Calculated properties

We ran BEEF-vdW on Zr₃Ta₅N₆ (C2/m) and found that its average volume per atom is 12.7 Å³/atom. When CuAgZnBr₄ (P1) is calculated with PET-OMAD-S (machine-learned potential), the average volume per atom is 26.9 Å³/atom. When Ta₂MoSe₄Te₂ (P3m1) is calculated with rVV10, the average volume per atom is 24.7 Å³/atom. When KInTe (Cmcm) is calculated with HSE06 hybrid DFT, the calculated direct band gap is 0.458 eV. We ran DFT (PBEsol) on Li2PbSnS2Se2 (P-421m) and found that its average volume per atom is 24.3 Å³/atom. When MgPd2Zn (Fm-3m) is calculated with HSEsol, the average volume per atom is 14.4 Å³/atom. When Y4In2O (P21/m) (+2% biaxial strain in the (001) plane) is calculated with MACE-MPA-0 (machine-learned potential), the average volume per atom is 27.2 Å³/atom. We ran r2SCAN meta-GGA on Ti₄Mn₃Fe (I4/mmm) (under uniaxial strain of +1.6% in the [001] direction, other dimensions fixed) and found that its density of states within about 0.4 eV of the Fermi energy is 1.116 states/eV per atom, its strain energy E_s is 3.448 meV/atom and its uniaxial stress (+ tensile, − compressive) is 5.454 GPa. We ran PET-OMAD-S (machine-learned potential) on Nb3TiSi2Sn2 (P3m1) and found that its E_f is -0.31 eV/atom. We ran HISS on RhCoNi₂Ag₂ (Cm) and found that its calculated band-gap energy is 0.00 eV. When CaLu₂ZrO₆ (R3) is calculated with HSE06 hybrid DFT, the average volume per atom is 13.7 Å³/atom. We ran HSE06 hybrid DFT on InAlTe2 (Cm) (+3% uniaxial strain along [100], other dimensions held) and found that its calculated direct band gap is 1.136 eV, its strain energy E_s is 4.267 meV/atom and its uniaxial stress (+ tensile, − compressive) is 1.359 GPa. When UFe₂Ge₂ (I4/mmm) (uniaxial strain ε = +1% along [001]) is calculated with PBEsol+SOC, the magnetic moment is 0.16 Bohr magnetons per atom. When MnAl₆Pb₂ (P-62m) is calculated with WC, the density of states within about 0.2 eV of the Fermi energy is 0.360 states/eV per atom, the DOS spin polarization near E_F is -10.45 % and the largest atomic spin magnetic moment is 0.642 μ_B. We ran rVV10 on Hf4Au4BiSb3 (Fmm2) and found that its average volume per atom is 24.6 Å³/atom. We ran MACE-MPA-0 (machine-learned potential) on Pt₃Mg₇ (Im-3m) and found that its E_f is -0.60 eV/atom. When Nb2MnFeIr2Al2 (P-4m2) (+1.5% biaxial strain in the (001) plane) is calculated with DFT (PBEsol), the average volume per atom is 14.1 Å³/atom. When MgAuSn₂ (Cmcm) is calculated with r2SCAN meta-GGA, the calculated band-gap energy is 0.00 eV. When ordered Si₁.₅Ge₀.₅C (Cmc2₁) (uniaxial strain ε = -0.5% along [100]) is calculated with r2SCAN meta-GGA, the average volume per atom is 13.1 Å³/atom. When ordered Sn₀.₃₇₅Ge₀.₂₅Si₀.₃₇₅ (P3m1) is calculated with MGGAC, the density of states within about 0.2 eV of the Fermi energy is 0.115 states/eV per atom. When Co₂CuIn₂ (I4/mmm) (uniaxial strain ε = +2.4% along [100]) is calculated with vdW-DF2, the magnetic moment is 0.55 Bohr magnetons per atom. When LaPtPb₂Si (I4mm) is calculated with OFR2, the density of states within about 0.2 eV of the Fermi energy is 0.303 states/eV per atom. We ran DFT (PBEsol) on Na₃ClBr₂ (P-3m1) and found that its elastic constant C13 is 15.97 GPa, its elastic constant C33 is 36.15 GPa, its elastic constant C44 is 15.97 GPa, its VRH Poisson's ratio is 0.260, its speed of sound (longitudinal, polycrystalline) is 3.679 km/s and its v_t (polycrystal) is 2.096 km/s. When ordered Sn₀.₄Si₀.₆ (Imma) is calculated with DFT (PBEsol), the E_f is 0.14 eV/atom.